Simulation summary

silicon dioxide (space group C2/c) / HSE06@PBE / computed band gap: 7.49 eV [lab value: SiO2 (quartz, P3121): band gap 9.0 eV (approximate)]
tetragonal Ba2 Fe1 O6 Sn1 (space group P4/mmm), -0.75% uniaxial strain along [001] / GGA-PBEsol / a-axis length: 4.061 angstrom / lattice constant c: 7.917 angstrom / crystallographic density D$_x$: 6.935 g/cm³ / mean distance to the closest neighbouring atom: 2.123 angstrom / shortest center-to-vertex distance in the Sn coordination polyhedron: 2.030 angstrom / longest Sn–X distance (X = first-shell neighbor): 2.103 angstrom
Ti$_3$W$_4$ (space group Fmmm), under uniaxial strain of -1.6% in the [001] direction / EAM (force field) / ΔE vs. the undeformed cell: 3.374 meV per atom / uniaxial stress (+ tensile, − compressive): -4.111 GPa
ZrTiSe$_4$ (space group I-4m2), biaxially strained by +1.5% in the (001) plane / PET-OMat-S (machine-learned potential) / ΔE vs. the undeformed cell: 5.625 meV per atom / avg. in-plane stress (+ = tension): 2.300 GPa
InGaSeTe (space group P-3m1) / MACE-MPA-0+D3(BJ) (machine-learned potential) / B$_0$: 22 GPa
Mn$_3$HgSTe$_3$ (space group P3m1) / GGA-PBEsol (remark: doubtful) / mean density of states in a window of roughly ±0.2 eV centred on E$_F$: 0.369 states/eV per atom
Mn4Zn3Pd (space group Im-3m) / DFT-LDA / magnetic moment per atom: 0.00 μB per atom
MnMoAs$_2$Cl$_2$ (space group Cm) / optB88-vdW / mean density of states in a window of roughly ±0.2 eV centred on E$_F$: 0.474 states/eV per atom / spin polarization near the Fermi level: -4.38 % / highest spin moment of any atom: 2.767 μB